First-principles data

crystal, system, method, remark, initial-state chemical shift of the Zn 1s binding energy from its mean in the defect-free film [eV], initial-state ΔBE(Zn 1s) vs. the same atom without the defect [eV]
a-InGaZnO4 obtained at a quenching rate of 3 K ps⁻¹, "Zn atom (bonded to 4 O; to 5 O without the defect; 2.32 Å from the defect) at an O vacancy (charge 0; the missing O was bonded to 1 In, 1 Ga and 2 Zn; nearest metals Zn at 1.7 Å, Ga at 1.8 Å, Zn at 2.3 Å, In at 2.4 Å and Zn at 2.9 Å)", r2SCAN, not checked against measurements; a learned potential made the glass; with the core hole its sign may differ, 0.27, 0.32